hybrid DFT (HSE06) predicts that Cs1 Fe1 Sb1 in No. 129 has a largest spin moment on one atom of 3.146 μB.
DFT (r2SCAN) gives Cu1 Fe1 O4 Sr2 in No. 12 (at 1.5 GPa) a largest spin moment on one atom of 2.581 μB.
HSEsol predicts that VSn4Te10 in P-3m1 has a largest spin moment on one atom of 2.227 μB.
hybrid DFT (HSE06) gives Cr1 I6 Mg1 Rb1 in No. 149 a largest spin moment on one atom of 3.223 μB.
hybrid DFT (HSE06) predicts that Br6 Ge1 Mn2 in No. 162 (P-31m order with 33% unlike pairs) has a largest spin moment on one atom of 4.573 μB.
HSE12s gives Se4 V3 in No. 2 (+2.25% uniaxial strain along [100], other dimensions held) a largest spin moment on one atom of 2.365 μB.
MS1 gives LiFeI4 in P2/m (spins ferromagnetic) a largest spin moment on one atom of 3.796 μB.
r2SCAN+rVV10 predicts that Co1 F6 Ga1 in No. 148 has a largest spin moment on one atom of 3.215 μB.